{"compound": "clean (10-10) surface of β-Si3N4", "system": "O atom (in C2H3O2; bonded to C, and to Si of the surface; one of 2 alike) of reacted acetic acid (split into C2H3O2 (on Si) and H (on N)), θ = 0.76 nm⁻²", "method": "r²SCAN ΔSCF on r²SCAN+rVV10 geometries", "remark": "not checked against measurements; other products may be lower", "initial-state part of the O 1s shift (relative to O bonded to C in gaseous AcOH) [eV]": 3.83}
{"compound": "amorphous Al2O3/amorphous InGaZn4O7 heterostructure", "system": "O atom (bonded to 3 Zn at 1.96 to 2.04 Å and 1 In at 2.14 Å; 2.9 Å from the defect's centre; 2.8 Å into the amorphous InGaZn4O7 from the interface) at an O vacancy with added N (charge 0; spin moment 1 μB; 2.2 Å into the amorphous InGaZn4O7 from the interface) in a stack", "method": "PBEsol ΔSCF on HSE06 geometries", "remark": "atoms' shifts narrowly missed their lab check; one small model of the interface", "initial-state part of the O 1s shift (relative to the mean line inside the amorphous InGaZn4O7 without the defect) [eV]": -0.29, "final-state (screening) part of the O 1s shift (relative to the mean line inside the amorphous InGaZn4O7 without the defect) [eV]": -0.14}
{"compound": "SiO2 film on the Si(001) substrate", "system": "O atom (bonded to 2 Si at 1.64 to 1.65 Å with an angle of 153°; 3.9 Å from the defect's centre; 0.3 Å into the Si from the interface) at a Si dangling bond (backed by three Si, a model of the Pb1 centre) with added S (charge 0; spin moment 1 μB; 0.3 Å into the Si from the interface) in a stack", "method": "PBEsol ΔSCF on HSE06 geometries", "remark": "atoms' shifts narrowly missed their lab check; one small model of the interface", "initial-state part of the O 1s shift (relative to the same atom without the defect) [eV]": -0.05, "final-state (screening) part of the O 1s shift (relative to the same atom without the defect) [eV]": -0.02}
{"compound": "hafnon (HfO4Si)", "system": "Ti_Hf–V_Hf pair, charge 0, atom: O with 1 O at 1.49 Å and 1 Si at 1.70 Å, 1.9 Å from the defect", "method": "r²SCAN ΔSCF", "remark": "such values missed their lab check", "initial-state part of the O 1s shift (relative to the perfect crystal) [eV]": 1.94}
{"compound": "pristine molybdenum (110) substrate", "system": "O atom (bonded to C; one of 2 alike) of intact adsorbed dicobalt hexacarbonyl tert-butylacetylene, θ = 0.65 nm⁻²", "method": "r²SCAN ΔSCF on r²SCAN+rVV10 geometries", "remark": "not checked against measurements; partly dissociated, with a bond stretched by over 18%", "initial-state part of the O 1s shift (relative to O bonded to C in gaseous CCTBA, after adding the adsorbate-free surface's work function) [eV]": -0.21}
{"compound": "amorphous SiO2 with 4.1 Si-CH3 per nm²", "system": "O atom (in a molecule with no bond to the surface; bonded to C and Si; one of 3 alike) of intact adsorbed Si(nPr)(OMe)3, coverage 0.69 per nm²", "method": "r²SCAN ΔSCF on r²SCAN+rVV10 geometries", "remark": "not checked against measurements; one small patch, and a learned potential made the glass", "initial-state part of the O 1s shift (relative to O bonded to C and Si in gaseous Si(nPr)(OMe)3) [eV]": -0.08}
{"compound": "bare β-Ga2O3(010)", "system": "O atom (bonded to Mo) of intact adsorbed MoO2Cl2, coverage 0.73 per nm²", "method": "r²SCAN ΔSCF on r²SCAN+rVV10 geometries", "remark": "not checked against measurements; the surface is metastable, as it has a lower form; at best metastable, as a reacted form is lower", "initial-state part of the O 1s shift (relative to O bonded to Mo in gaseous MoO2Cl2) [eV]": 0.09}
{"compound": "pristine (-111) facet of m-ZrO2", "system": "O atom (bonded to O, and to O of the surface) of intact adsorbed O3, θ = 0.75 nm⁻²", "method": "r²SCAN ΔSCF on r²SCAN+rVV10 geometries", "remark": "its lab check passed, but had no case like this", "initial-state part of the O 1s shift (relative to the substrate's own line) [eV]": 4.21}
{"compound": "SiO2 on 4H-SiC(11-20)", "system": "O atom (bonded to 1 C at 1.42 Å and 1 Si at 1.68 Å with an angle of 116°; 1.4 Å from the defect's centre; 0.4 Å into the amorphous SiO2 from the interface) at a Si vacancy (charge +1; spin moment 1 μB; 0.7 Å into the 4H-SiC from the interface) in a stack", "method": "PBEsol ΔSCF on HSE06 geometries", "remark": "atoms' shifts narrowly missed their lab check; one small model of the interface; includes a wider rearrangement of the stack; atoms move off their sites", "initial-state part of the O 1s shift (relative to the same atom without the defect) [eV]": 1.02, "final-state (screening) part of the O 1s shift (relative to the same atom without the defect) [eV]": -0.20}
{"compound": "clean diamond(100)-(2×1) surface with symmetric dimers", "system": "O atom (bonded to Mo) of intact adsorbed MoO2Cl2, θ = 0.99 nm⁻²", "method": "r²SCAN ΔSCF on r²SCAN+rVV10 geometries", "remark": "not checked against measurements; partly dissociated, with a bond stretched by over 18%", "initial-state part of the O 1s shift (relative to O bonded to Mo in gaseous MoO2Cl2) [eV]": 0.23}
{"compound": "hydroxylated (0001) surface of hexagonal La2O3 with 10.0 OH groups per nm²", "system": "surface O atom (bonded to H and 3 La, and to Zr of the adsorbate; donating an H bond to O; 0.1 Å below the adsorbate-free surface's top heavy atom) beside the adsorbed product of the step O-Zr(NMe2)3* + H2O → O-Zr(NMe2)2(OH)* + HNMe2 (earlier: Zr(NMe2)4 binds at O-H and loses NMe2 as HNMe2), θ = 0.83 nm⁻²", "method": "r²SCAN ΔSCF on r²SCAN+rVV10 geometries", "remark": "its lab check passed, but had no case like this; one of several forms of this termination; the surface is metastable, as it has a lower form; the substrate's O line converged slowly; the product may have lower forms", "initial-state part of the O 1s shift (relative to the substrate's own line) [eV]": 0.90}
{"compound": "amorphous HfO2 on amorphous InGaZn4O7", "system": "O atom (bonded to 3 Zn at 1.94 to 2.08 Å and 1 In at 2.21 Å; 4.9 Å from the defect's centre; 3.3 Å into the amorphous InGaZn4O7 from the interface) at an O vacancy with added N (charge +2; spin moment 1 μB; 0.6 Å into the amorphous HfO2 from the interface) in a stack", "method": "PBEsol ΔSCF on HSE06 geometries", "remark": "atoms' shifts narrowly missed their lab check; one small model of the interface; includes a wider rearrangement of the stack", "initial-state part of the O 1s shift (relative to the mean line inside the amorphous InGaZn4O7 without the defect) [eV]": 0.49, "final-state (screening) part of the O 1s shift (relative to the mean line inside the amorphous InGaZn4O7 without the defect) [eV]": -0.19}
{"compound": "hydroxylated anatase TiO2(001) surface (4.7 terminal OH/nm²)", "system": "surface O atom (bonded to O and 3 Ti; 1.8 Å below the adsorbate-free surface's top heavy atom) beside reacted F2 (split into 2 × F (on Ti)), θ = 0.78 nm⁻²", "method": "r²SCAN ΔSCF on r²SCAN+rVV10 geometries", "remark": "its lab check passed, but had no case like this; the real surface's full reconstruction is left out; other products may be lower", "initial-state part of the O 1s shift (relative to the substrate's own line) [eV]": 2.36}